Calculated properties

| Compound | System | Functional | Remark | Initial-state In 1s core-level binding energy shift relative to the In average in the defect-free film [eV] | Initial-state contribution to the In 1s binding energy shift, referenced to the same atom with no defect present [eV] |
|---|---|---|---|---|---|
| InGaZnO4 (amorphous) | In atom (bonded to 6 O; 3.88 Å from the defect) at an O vacancy holding one H (charge +1; as H on metal; the missing O was bonded to 2 In and 1 Zn; nearest metals In at 2.0 Å, In at 2.2 Å, Zn at 2.6 Å, Ga at 3.4 Å and Ga at 3.6 Å) | r²SCAN | not checked against measurements; a learned potential made the glass; includes a lasting rearrangement of the glass; without the cell's charged background, about 0.2 eV higher per unit of positive charge; with the core hole its sign may differ | 0.02 | 0.08 |